{"compound": "isolated neutral V–Tc atom pair", "system": "ΔE = E_pair − ΣE_atom, lowest electronic state identified", "method": "scalar-relativistic PBE0", "remark": "not checked against measurements", "pair interaction energy at an interatomic distance of 0.25 Å [eV]": 10151.4, "pair interaction energy at an interatomic distance of 0.3 Å [eV]": 6729.7, "pair interaction energy at an interatomic distance of 0.35 Å [eV]": 4490.3, "pair interaction energy at an interatomic distance of 0.4 Å [eV]": 3125.0, "pair interaction energy at an interatomic distance of 0.45 Å [eV]": 2244.9, "pair interaction energy at an interatomic distance of 0.5 Å [eV]": 1646.8}